Crystal, Space group, System, Method, Surface energy [J/m²]
AgZn2AlTe4, I-42m, (102) surface, r2SCAN+rVV10, 0.45